TiSiO4 in Pmc2_1, #26 | WC (remark: doubtful) | CBM effective mass 2.13 m_0